[rev-vdW-DF2//PBE0-D3(BJ)] the gas-phase reaction cyclo[CH2CH2CH2CH2CH2CH2CH2CH2] → cyclo[CH2CH2CH2CH2CH2CH2CHCH] + H2 (remark: not checked against measurements): Δ_rH(298 K) = 105.7 kJ mol⁻¹